1. MnGeTe3 in R-3: r2SCAN meta-GGA formation energy -0.27 eV per atom
2. In1 Ru2 Sb5 in P4/mmm, #123: r2SCAN+rVV10 formation energy -0.01 eV per atom